Compound & Space group & System & Method & Remark & Result & experiment \\
\hline
wurtzite BP & P63mc & -0.8% uniaxial strain along [11-20] & r2SCAN & - & calculated band gap 1.11 eV & unstrained BP (F-43m): band gap = 2.0 eV (298 K) \\
ZnIn2SnO6 & R3 & +2.4% uniaxial strain along [0001], other dimensions held & r2SCAN+rVV10 & - & energy relative to the unstrained cell 4.686 meV/atom; uniaxial stress, positive in tension 5.171 GPa & - \\
ordered Mg$_{0.5}$Hg$_{0.5}$Se & I$\bar{4}$2d, no. 122 & +1% uniaxial deformation along [001] & DD-r2SCANH & - & calculated smallest direct gap 2.016 eV & - \\
K2TaNbO6 & Imm2 & -2% biaxial strain in the (010) plane & r2SCAN & - & volume 12.4 Å³ per atom & - \\
TiMoHfN$_3$ & P$\bar{3}$m1, no. 164 & - & PET-OMAD-S (machine-learned potential) & without LO-TO splitting & top optical phonon 572 cm⁻¹ & - \\
ordered Sr$_{0.8}$Ca$_{0.2}$O & I4/m, no. 87 & - & PBEsol & - & mean electronic relative permittivity 3.872; long-wavelength refractive index (mean over directions) 1.968; birefringence (extraordinary less ordinary index) -0.001 & - \\
In3GaSe2S2 & R3m & at 6 GPa & PET-OMat-S+D3(BJ) (machine-learned potential) & - & lowest optical phonon at the zone centre (negative if imaginary) 29.52 cm⁻¹ & - \\
CuCs$_5$O$_2$Te & P4/mmm, no. 123 & - & PBEsol & without LO-TO splitting & top optical phonon 608 cm⁻¹ & - \\
ScAl5N6 & P-4m2 & -1.6% biaxial strain in the (110) plane & DD-RSH-CAM & - & calculated band gap 4.57 eV & - \\
In$_4$Cu$_3$ & Cmmm, no. 65 & - & TPSS & - & density of states within about 0.2 eV of the Fermi level 0.320 states/eV per atom & - \\
P$_2$S & P2$_1$/m, no. 11 & - & r2SCAN+D3(BJ) & - & volume 19.5 Å³ per atom & - \\
magnesium boron nitride & P4/mmm, no. 123 & shear strain of +1.2% between the [110] and [001] directions & r2SCAN & without LO-TO splitting & top optical phonon 1777 cm⁻¹ & - \\
SnInCuBa & R3m, no. 160 & - & HSE06 & - & calculated band gap 0.00 eV & - \\
Hf2SiN4 & P-3m1 & - & PBEsol & without LO-TO splitting & top optical phonon 1232 cm⁻¹ & - \\
ordered Ga$_{0.5}$Al$_{0.5}$Te$_{0.125}$Se$_{0.875}$ & P3m1, no. 156 & +1% uniaxial deformation along [11$\bar{2}$0] & PET-MAD-S 1.6+D3(BJ) (machine-learned potential) & - & volume 25.4 Å³ per atom & - \\
Al$_2$Sc$_2$Y$_3$N$_7$ & I4/mmm, no. 139 & - & HSE06 & - & calculated band gap 1.13 eV & - \\
ordered Cs$_2$Te$_{0.5}$Se$_{0.5}$S$_2$ & Cm, no. 8 & - & PET-OMat-S (machine-learned potential) & - & volume 38.3 Å³ per atom & - \\
BaSO4 & I41/amd & - & HSE06 & - & calculated band gap 7.35 eV & - \\
InZnMg & F$\bar{4}$3m, no. 216 & - & PBEsol & - & density of states within about 0.4 eV of the Fermi level 0.346 states/eV per atom & - \\
titanium orthosilicate & I4$_1$/a, no. 88 & lattice parameters set to ZrSiO$_4$ values & HSE06+BSE & - & binding energy of the lowest direct exciton 0.618 eV; energy of the lowest bright exciton 3.263 eV; refractive index at 589 nm with excitons 2.523 & - \\
zirconium(IV) chloride & I$\bar{4}$2m, no. 121 & at p = 8 GPa & r2SCAN+D3(BJ) & - & lowest optical phonon at the zone centre (negative if imaginary) 82.45 cm⁻¹ & - \\
Ag$_3$HF$_2$ & P$\bar{3}$m1, no. 164 & lattice parameters set to Na$_3$HF$_2$ values & LAK & - & calculated band gap 0.00 eV & - \\
SnGe & P-3m1 & - & PBEsol & without LO-TO splitting & top optical phonon 229 cm⁻¹ & - \\
Sn$_2$Ag & Fm$\bar{3}$m, no. 225 & under biaxial strain of +0.8% in the (111) plane & r2SCAN & without LO-TO splitting & top optical phonon 117 cm⁻¹ & - \\